In$_{7}$GaTeSe$_{7}$ (No. 156) was studied in rev-vdW-DF2, where its formation energy from the elements equals -0.45 eV/atom. VSn2S6 (P-3m1) was studied in PBE+D3(BJ), where its formation energy from the elements equals -0.62 eV/atom. In3Al2As3Bi2 (R3m) was studied in PET-OMat-S (machine-learned potential), where its formation energy from the elements equals -0.10 eV/atom. Na$_{2}$SnMoO$_{6}$ (No. 148) was studied in PBE, where its formation energy from the elements equals -1.81 eV/atom. Within r2SCAN, a nanosheet of Bi$_{2}$InSbSe$_{6}$ is found to have a formation energy from the elements of -0.43 eV/atom. TiNbGe$_{4}$ (No. 22) was studied in PBE, where its formation energy from the elements equals -0.38 eV/atom. Within PBE, Mg$_{7}$MnAs$_{4}$ (No. 111) is found to have a formation energy from the elements of -0.22 eV/atom. Fe$_{4}$Co$_{3}$Mn (No. 229) was studied in LDA (remark: doubtful: it includes the strain energy of another functional's geometry), where its formation energy from the elements equals 0.10 eV/atom. NbMo$_{2}$N$_{3}$ (No. 187) was studied in PET-MAD-S 1.6 (machine-learned potential), where its formation energy from the elements equals -0.72 eV/atom. AgAl3 (P4/mmm) was studied in MACE-MPA-0 (machine-learned potential), where its formation energy from the elements equals -0.02 eV/atom. SnGeCO (No. 160) was studied in revPBE (remark: doubtful: it includes the strain energy of another functional's geometry), where its formation energy from the elements equals 0.11 eV/atom. Within TPSS, Sc$_{4}$InN$_{5}$ (No. 166) (remark: doubtful: it includes the strain energy of another functional's geometry) is found to have a formation energy from the elements of -1.56 eV/atom.